Simulation summary

OH-terminated α-cristobalite SiO2(101) with 4.9 single Si-OH groups per nm², band of the Mo-O stretch of O bonded to Mo and Si (mixed with the Si-O stretch of O bonded to Mo and Si; one mode per cell) at the reacting site before the step O-MoCl4* + H2S → O-MoCl3(SH)* + HCl (earlier: MoCl5 binds at O-H and loses Cl as HCl), 1.6 nm² cell / rev-vdW-DF2 (remark: not checked against measurements) / per-cell infrared absorption intensity for light polarized normal to the surface: 400 km/mol
hydroxylated monoclinic HfO2(-111), with 2.3 terminal OH and 2.3 bridging OH per nm², band of the bend of CH bonded to two C and Hf (mixed with the C-C stretch of CH bonded to two C and Hf; the highest in wavenumber of 6 such; 4 modes per cell) at the reacting site after the step O-H* + HfCp2Cl2 → O-Hf(C5H5)2Cl* + HCl, 1.3 nm² cell / r2SCAN+rVV10 (remark: not checked against measurements; the product may have lower forms) / per-cell infrared absorption intensity for light polarized normal to the surface: 2.4 km/mol